formula; case; theory; remark; r(Rh-H) [Å]; shortest Rh–Rh bond length [Å]; length of the longest rhodium–rhodium bond [Å]
bare Rh(111); "surface Rh atom (bonded to H and 9 Rh; level with the adsorbate-free surface's top heavy atom; one of 3 alike) beside reacted HCl (split into Cl (on Rh) and H (on Rh)), coverage 1.01 per nm²"; r2SCAN+rVV10; other products may be lower; 1.84; 2.63; 2.73